Simulation summary

hydroxylated (001) face of monoclinic-phase HfO2 bearing 7.6 bridging OH groups per square nanometer, C atom (bonded to H, N and C; one of 2 alike) of intact adsorbed pyridine, surface concentration Γ = 0.95 nm⁻² / r2SCAN+rVV10 / bond length C-H 1.08 Å / bond length C-N 1.34 Å / bond length C-C 1.39 Å / height above the adsorbate-free surface's top heavy atom 1.5 Å
a-In–Ga–Zn–O with cation ratio In:Ga:Zn = 1:4:1, Ga atom (bonded to 5 O; 3.49 Å from the defect) at an O vacancy holding two H (charge +2; as one H on metal and a hydroxyl; the missing O was bonded to 3 Ga and 1 Zn; nearest metals Ga at 1.8 Å, Ga at 2.0 Å, Ga at 2.4 Å, Zn at 2.7 Å and Ga at 3.5 Å) / HSE06 on r2SCAN geometries (remark: such values missed their lab check; a learned potential made the glass) / quadrupole coupling C_Q of ⁷¹Ga 16.6 MHz
TaSi2 [P6222], C40 structure, in shear on (0001) along [-12-10], other stresses relaxed / r²SCAN / lowest phonon frequency (of the zone-centre optical modes, negative if imaginary, at 20% shear strain) 1.98 THz
aqueous Ti-O scission with F⁻ as the etching species (Ti(OH)F2-OTi(OH)3 cluster for TiO2), microsolvated by 3 extra waters, 1 mol/L etchant, metal binds the entering ligand first / ωB97M-V/SMD//B3LYP-D4 (remark: this method missed its lab check; the metal has fewer neighbors than in many solids, so may react far more easily than its film; the metal may hold too few waters; ωB97M-V's barriers on metals are below measured ones; forms with a further bridge, which can be much lower, were left out) / gas-phase electronic part of the Gibbs energy barrier at 25 °C 30.0 kJ/mol / continuum solvation part of the Gibbs energy barrier at 25 °C 19.9 kJ/mol / zero-point part of the Gibbs energy barrier at 25 °C -11.6 kJ/mol / thermal enthalpy part of the Gibbs energy barrier at 25 °C -3.8 kJ/mol / entropic (-TΔS) part of the Gibbs energy barrier at 25 °C 6.7 kJ/mol
a-In-Zn-O (cation ratio In:Zn = 1:1), In atom (bonded to 5 O; 2.95 Å from the defect) at an O vacancy holding two H (charge +2; as one H on metal and a hydroxyl; the missing O was bonded to 2 In and 2 Zn; nearest metals Zn at 1.9 Å, In at 2.1 Å, Zn at 2.6 Å, In at 3.0 Å and In at 3.6 Å) / r²SCAN (remark: not checked against measurements; a learned potential made the glass; without the cell's charged background, about 0.2 eV higher per unit of positive charge; with the core hole its sign may differ) / initial-state In 1s binding-energy shift (relative to its element's mean in the defect-free film) -0.46 eV / initial-state In 1s binding-energy shift (relative to the same atom without the defect) -0.04 eV
MoOCl4(ads) → MoCl4(ads) + O(ads) on Mo(321) at a CH3 precoverage of 7.2 nm⁻², 1.11 nm² surface supercell / rev-vdW-DF2 (remark: this method missed its lab check on clean surfaces' barriers; the layer rearranges into a higher form than its reference, and a lower one may exist; the barrier may be too high, as the path starts above the reactants' lowest state; the search may have missed a lower arrangement of the layer) / activation barrier from the adsorbed reactant 1.50 eV
reaction Rh(EtCp)(cod)* → Rh(cyclo[CH2CH2CHCHCH2CHCHCH])(EtCp)* + H* on Rh(211) precovered with 1.1 (EtCp) per nm², 1.78 nm² cell, cod: 1,5-cyclooctadiene / harmonic transition-state theory on r2SCAN+rVV10//rev-vdW-DF2 (remark: the same calculation in rev-vdW-DF2 missed its lab check on clean surfaces' barriers; the slab's lower magnetic state isn't used; may be too fast, as any rise to the separated fragments isn't counted) / log10 of the reaction probability per collision from the gas (300 °C, if the layer doesn't block it) 0.0
gas-phase abstraction Ru(cod)(CO)3 + O → Ru(cyclo[CH2CH2CHCHCH2CHCHCH])(CO)3 + OH, cod: 1,5-cyclooctadiene / PBE0-D3(BJ)//ωB97X-D3(BJ) (remark: the same calculation in ωB97M-V missed its lab check on transition metals' reaction enthalpies) / reaction enthalpy at 298 K -79.8 kJ/mol
O_i near the HfO2/GaN(0001) interface, 4.4 Å from interface 2 into the amorphous HfO2, N-polar (000-1) GaN/HfO2, 3 Hf + 1 O neighbours in charge state 0, 4 Hf in charge state -2 / HISS (remark: one site in one model; includes a wider rearrangement of the stack; not converged with the cell's size; the same calculation in HSE06 missed its lab check) / effective correlation energy U (charge -1) -0.62 eV
wurtzite ZnO:Y with 8.33% cation-site substitution and 4.17% of cation sites vacant for charge compensation, zero external stress, single Zn42Y4O48 SQS cell, concerted ferroelectric switching via layered hexagonal geometry / r²SCAN (remark: not checked against measurements) / switching barrier 117.5 meV per formula unit / energy of the reversed state relative to the start, with the dopants left in place -2.1 meV per formula unit
SiH3CH3(ads) on NiSi(111) (Ni/Si-terminated, precovered with Cp at 1.9 × 10¹⁴ cm⁻²), 1.54 nm² surface supercell / optB88-vdW//rev-vdW-DF2 (remark: the same calculation in rev-vdW-DF2 missed its lab check on clean surfaces; an adsorbed state may be short-lived) / adsorption energy (negative if bound) -0.52 eV
HBr on hydroxylated monoclinic ZrO2(001) with 7.5 bridging OH per nm², coverage 0.93 per nm², reacted: split into Br (on Zr) and H (on O), 1 Br-H bond opened / ωB97M-V//r2SCAN+rVV10 (remark: not checked against measurements; other products may be lower) / reactive adsorption energy from the gas (negative if exothermic) -1.66 eV
clean anatase-TiO2(101) slab, C atom (in C6H18HfN3; bonded to 3 H and N; one of 6 alike) of the adsorbed product of the step Hf(NMe2)4 → Hf(NMe2)3* + NMe2*, surface concentration Γ = 0.86 nm⁻² / HSE06 ΔSCF on r2SCAN+rVV10 geometries (remark: not checked against measurements; the product may have lower forms) / core-level C 1s binding-energy shift (relative to C bonded to 3 H and N in gaseous Hf(NMe2)4, a mean over 8 such atoms) -0.17 eV
GaN, As–Mn defect pair (AsN–MnGa), charge +1, spin 3/2, about Cs symmetry, nucleus: Ga with 4 N at 1.91 to 1.97 Å, 2.84 Å from the atom with the most spin, mean of 2 alike / HSE (remark: the isotropic part lacks core polarization) / principal ⁶⁹Ga hyperfine value (smallest in size) 11.6 MHz / principal ⁶⁹Ga hyperfine value (middle in size) 12.5 MHz / principal ⁶⁹Ga hyperfine value (largest in size) 14.9 MHz
intermediate minimum on the potential energy surface for the gas-phase ligand exchange HfI4 + BCl3 → HfClI3 + BCl2I, singlet state, after bond formation but before bond cleavage / PBE0-D3(BJ)//ωB97X-D3(BJ) (remark: not checked against measurements) / enthalpy at 298 K relative to the separated reactants -3.2 kJ/mol
glassy Ta3N5, reaction Ta-N + H2S → Ta-SH + H-N of one molecule with one Ta-N bond, one typical site: 2.09 Å bond, attacked Ta with 5 N neighbors, leaving N with 4 Ta neighbors, angles to the bond 97°, 99° and 148° / PBE0-D3(BJ) on r2SCAN+rVV10 geometries (remark: barely checked against measurements; a learned potential made the glass; other bonds change too; probably about 0.2 eV too low, to judge by coupled cluster on molecules; the search is unsure in glasses with a metal; the attacked bond doesn't fully break) / transition-state energy (relative to the free gas and the empty glass) 1.51 eV / activation barrier (from the molecule's lowest state beside the bond) 0.35 eV
Ti single adatom on graphene, 3% biaxial stretch / r2SCAN+rVV10 (remark: this method missed its lab check on metal adatoms) / adsorption energy from the free atom (negative if bound) -1.805 eV
interstitial oxygen near the interface between amorphous Al2O3 and the underlying amorphous InGaZn4O7, 4.3 Å into the amorphous InGaZn4O7 from interface 1, bonded to 1 Ga + 1 In + 2 Zn at charge 0, bonded to 2 Al + 1 In + 1 Zn at charge -2 / r²SCAN (remark: one site in one model; shallow levels aren't counted; includes a wider rearrangement of the stack; the defect moves or rebonds away from this site; its depth differs with its charge) / stable charge with the Fermi level at the VBM of amorphous InGaZn4O7 0.00 e / stable charge with the Fermi level at the CBM of amorphous InGaZn4O7 -2 e
4H-SiC [P63mc], Ga on Si's site next to interstitial O, 4H polytype, charge 0, spin 1/2, on the quasi-cubic site of Si, about Cs symmetry, nucleus: Ga with 3 C at 1.94 to 1.96 Å and 1 O at 2.01 Å, part of the defect, 2.45 Å from the atom with the most spin / HSE (remark: rough, as it's sensitive to the k-mesh; the isotropic part lacks core polarization) / principal ⁶⁹Ga hyperfine value (smallest in size) -23.9 MHz / principal ⁶⁹Ga hyperfine value (middle in size) -34.8 MHz / principal ⁶⁹Ga hyperfine value (largest in size) -38.4 MHz
CoH(PF3)4(ads) → CoH(PF3)3(ads) + PF3(ads) on CoSi2(111) (Si termination, Co precoverage 6.1 nm⁻²), 1.49 nm² surface supercell / harmonic transition-state theory on RPBE//rev-vdW-DF2 (remark: the program warned about an electronic state; no saddle, as the path falls straight to the products; may be too fast, as any rise to the separated fragments isn't counted; further bonds break past the saddle) / log10 of the reaction probability per collision from the gas (300 °C) -17.5
AlN, S–N defect pair (S(N)–N(i)), charge 0, Cs symmetry, local vibrational mode: the highest of 2, shared by the defect's S and N / PBEsol at r2SCAN's lattice (remark: may lie within the host's longitudinal optical band) / harmonic wavenumber (72-site cell, one k-point) 901 cm-1
CH3O adsorbed on Ru(10-15) precovered with 1.2 dmpd per nm², 1.69 nm² cell, dmpd: 2,4-dimethylpentadienyl / RPBE//rev-vdW-DF2 (remark: the same calculation in rev-vdW-DF2 missed its lab check on clean surfaces; the clean surface's cell may differ in width) / change in adsorption energy from the clean surface (positive if weaker) 0.18 eV
bare w-ZnO(10-10), Al atom (in C4H10AlO; bonded to O and C, and to 2 O of the surface) of the adsorbed product of the step AlMe2(OiPr) → AlMe(OiPr)* + Me*, surface concentration Γ = 0.75 nm⁻² / HSE06 ΔSCF on r2SCAN+rVV10 geometries (remark: not checked against measurements; the product may have lower forms) / core-level Al 2p3/2 binding-energy shift (relative to Al bonded to O and 2 C in gaseous AlMe2(OiPr)) -0.58 eV
wurtzite BeO [No. 186], Ga(i) migration, path: the lowest for long-range travel within one plane, charge +1 / HSE (remark: not checked against measurements) / migration barrier 1.59 eV